r2SCAN+rVV10 gives Br8 Ca2 Pb1 Sr1 (P2/m, no. 10) a magnitude of the Ca quadrupole coupling constant of 0.715 MHz, a highest ν_NQR(Ca) of 0.142 MHz, a main component Vzz of the EFG tensor at Pb of 4.01 ×10²¹ V/m² and a ηQ(Pb) of 0.57.

r²SCAN gives LaScPd2Ga2 (P-3m1) (remark: metallic, and in good metals electrons carry most of the heat) a Wiedemann–Franz estimate of κe at T = 300 K of 14 W m-1 K-1, a bulk-to-shear modulus ratio of 5.24, a longitudinal speed of sound of 3.98 km/s, a transverse sound velocity of 1.55 km/s, a Debye-averaged speed of sound of 1.76 km/s, a Debye temperature θD of 193 K and an amorphous limit of the lattice thermal conductivity of 0.53 W m-1 K-1.

r²SCAN predicts that HoNiGa (Pnma) has a shortest Ni–Ga bond length of 2.47 Å and a shortest Ho–Ni bond length of 2.80 Å.

r²SCAN predicts that Ag2 S4 Sb1 Y1 (P2/m, no. 10) has a stiffness matrix element C11 of 73.7 GPa, a stiffness matrix element C12 of 50.9 GPa, a stiffness matrix element C13 of 55.9 GPa, a stiffness matrix element C22 of 129 GPa, a stiffness matrix element C23 of 55.9 GPa and a stiffness matrix element C33 of 115 GPa.

r2SCAN+rVV10 predicts that Ag1 Cl6 Pu1 (R-3, no. 148) has an E_hull of 51 meV/atom, a cohesive energy of the solid of 3.35 eV atom⁻¹, a density of 4.50 g/cm³ and a SOC-corrected formation energy of -1.541 eV atom⁻¹.

r2SCAN+rVV10 gives C9H9F3N2O3S (P21) an electron effective mass of 44.00 m_0.

r2SCAN+rVV10 gives La3 Mg2 Sb6 (C2/m, no. 12) a Drude plasma frequency of 3.59 eV, an rms Fermi velocity ⟨v_F²⟩^(1/2) of 11.8 ×10⁵ m/s, a bulk resistivity × electron mean free path of 46.0 ×10⁻¹⁶ Ω m², a minimum unscreened plasma frequency of 0.49 eV, a ħω_p (max) of 4.40 eV and a resistivity–mean free path product along the best axis of 30.6 ×10⁻¹⁶ Ω m².

r2SCAN+U gives Ge1 Mo1 O6 Ti1 (P-31c, no. 163) a mean atomic spin moment of molybdenum including its induced spin density of 2 μB.

r²SCAN predicts that C2 Nb1 Sc1 (P63/mmc, no. 194) has a reflection dip wavelength λ_dip of 570 nm and a reflectance at the dip minimum of 44 %.

r2SCAN+rVV10 gives C24H12Cl4N4O2S8 (P-1) a L* of 47, a CIE a* of -2, a b* value of -4 and a colour coordinate C* (CIELAB) of 4.

r²SCAN gives Cs1 O12 P4 Y1 (P21/c, no. 14) an enthalpy of formation of -2.7 eV atom⁻¹.

r²SCAN predicts that C2 Sc2 V1 (C2/c, no. 15) has a DOS at the Fermi level of 0.44 per eV per atom.

r2SCAN+rVV10 gives Ba1 Cu1 La1 Se2 Te1 (Cmcm, no. 63) a shortest Cu–Se bond length of 2.47 Å, a shortest Cu–Te bond length of 2.67 Å, a shortest La–Se bond length of 3.01 Å and a shortest Ba–Se bond length of 3.29 Å.

r²SCAN gives Pt2Ag3Au (P-3m1) a modulus of rigidity (G) of 47.8 GPa, a Young modulus of 131 GPa, a Poisson's ratio σ of 0.37, a density of 15.4 g/cm³, an inverse volume compressibility of 162 GPa and a universal anisotropy index A^U of 1.4.

r2SCAN+rVV10 predicts that Br4 Cd1 Cs1 Li1 (P21/m, no. 11) has a V/N of 32 Å3/atom.

r²SCAN predicts that C1 In2 La6 (Fm-3m, no. 225) (remark: metallic, and in good metals electrons carry most of the heat) has a bulk-to-shear modulus ratio of 1.54, a longitudinal speed of sound of 3.42 km/s, a transverse sound velocity of 2.02 km/s, a Debye-averaged speed of sound of 2.24 km/s, a Debye temperature θD of 213 K and an amorphous limit of the lattice thermal conductivity of 0.42 W m-1 K-1.

r²SCAN predicts that B1 Pd1 Rh1 (C2/m, no. 12) has an unscreened plasma energy of the conduction electrons of 5.09 eV, a smallest principal value of unscreened ħω_p of 4.59 eV, a lowest-energy plasmon of 21.62 eV, a −Re(ε)/Im(ε) at a wavelength of 633 nm of 0.35, a solar absorptance αs (opaque) of 37 % and a luminous transmittance T_lum for a 10 nm thin film of 26 %.

r²SCAN predicts that antimony(V) oxide (Sb2O5) (Cmcm, no. 63) has a ΔE(VB1–VB2) of 0.81 eV.

r2SCAN+U predicts that Cu1 F8 Li2 Ru1 (Cmmm, no. 65) has an E_hull of 19 meV/atom and a density of 4.14 g/cm³.

r²SCAN gives P1 Pd8 Sc2 (Immm, no. 71) a real part of the dielectric function at 633 nm of 8.0 and an imaginary permittivity ε″ at 633 nm of 19.

r2SCAN+rVV10 gives C12H13NO2 (P21, no. 4) an average QTAIM charge of C of 0.23 e, an average QTAIM charge of H of 0.06 e, an average QTAIM charge of O of -1.17 e and an average QTAIM charge of N of -1.13 e.

r2SCAN+rVV10 predicts that Se2 Te1 Y3 (P-3m1, no. 164) has an Y 4d electron count per atom (filled states) of 2.2, a Te 5s electron count per atom (filled states) of 1.6, a centre of gravity of the occupied Te 5s states with respect to the Fermi energy of -12.94 eV, a Te 5p electron count per atom (filled states) of 4.5, a centre of gravity of the occupied Te 5p states with respect to the Fermi energy of -4.55 eV and a Se 4p electron count per atom (filled states) of 4.6.

r²SCAN gives La5 Ru1 Sn2 (Pbam, no. 55) a reflection dip wavelength λ_dip of 570 nm and a reflectance at the dip minimum of 48 %.

r²SCAN predicts that Ba3 Cu1 O9 Ru2 (P21/m, no. 11) has a stiffness matrix element C46 of 7.0 GPa.